Simulation summary

1. Sb interstitial in a-Si3N4, charge state 0, ground-state site in each structural model, averaged over models: DFT (r2SCAN) (remark: a learned potential made the glass; charge or spin leaves the guest in some cells; the guest binds to a flaw of the glass in some cells) electrons lost by Sb according to Bader charge analysis 0.71 e
2. dinickel silicide (space group Pnma), tin diffusing interstitially, lattice parameters b < a < c: DFT (r2SCAN) Q_Bader(Sn), lowest-energy state 0.59 e, magnetic moment of the tin atom in the minimum-energy configuration 0 μB, ΔV_rel (ground state) 27.8 Å³, shortest Sn-Ni distance in the lowest-energy state 2.43 angstrom, shortest Sn-Si distance in the lowest-energy state 2.79 angstrom
3. gaseous SiHF2Br, name: bromodifluorosilane: binary-encounter-Bethe (BEB) theory on G0W0 levels//ωB97X-D3(BJ) (remark: this method missed its lab check) total electron ionization (EI) cross-section maximum 8.73 Å²
4. monoclinic hafnium oxide (space group P21/c), fluorine–zirconium defect pair (F_O–Zr_Hf), charge 0, spin 1/2, on the O site with 3 Hf at a mean 2.08 Å, about C1 symmetry, nucleus: Zr with 6 O at 2.13 to 2.27 Å and 1 F at 2.22 Å, part of the defect and with the most spin: DD-PBE0 on HSE06 geometries local spin population from Voronoi analysis 0.522 electrons
5. single Pt atom adsorbed on Nb(100): transition-state theory on r²SCAN+rVV10 (remark: this method missed its lab check on barriers; the prefactor is assumed, and may be tenfold off) single-path rate of place exchange between adatom and surface atom at 25 °C 9.5e-11 s⁻¹, single-path rate of place exchange between adatom and surface atom at 100 °C 2.9e-06 s⁻¹, single-path rate of place exchange between adatom and surface atom at 250 °C 0.38 s⁻¹, single-path rate of place exchange between adatom and surface atom at 400 °C 260 s⁻¹
6. (V_O + H) near the interface of amorphous SiO2 with overlying monoclinic HfO2(001), within monoclinic HfO2, 0.2 Å away from interface no. 1: DFT (r2SCAN) (remark: one site in one model; the defect moves or rebonds away from this site; the passivant doesn't stay bonded at the defect; includes a wider rearrangement of the stack; its depth differs with its charge; not checked against measurements) binding energy (positive if bound) relative to interstitial H 3.2 Å into the amorphous SiO2 (Fermi level at the VBM of monoclinic HfO2) -0.16 eV, binding energy (positive if bound) relative to interstitial H 3.2 Å into the amorphous SiO2 (Fermi level at mid-gap of monoclinic HfO2) -0.16 eV
7. heavily doped AlSb (F-43m) with 3.12% substitution of Al by C ([C] = 5.4×10²⁰ cm⁻³), periodically arranged neutral dopants, cell fixed to the undoped r2SCAN+rVV10 one: DFT (r2SCAN) (remark: not checked against measurements) average relative lattice constant change expected on relaxing the supercell -0.460 %, ratio of linear lattice strain to dopant concentration, ε/N -8.60 Å³, calculated lattice-strain component of ΔEg upon doping -0.019 eV
8. clean Cu(111), Al atom (bonded to 3 H and N, and to 3 Cu of the surface) of intact adsorbed AlH3(NMe3), adsorbed at a surface density of 1.14 × 10¹⁴ per cm²: r²SCAN on r²SCAN+rVV10 geometries (remark: at best metastable, as a reacted form is lower) ground-state Bader charge of Al 2.18 e, final-state Bader charge of Al, including the core-hole charge 1.62 e, ΔN_Bader of the adsorbate (core-hole state minus ground state, overestimates charge transfer) 1.09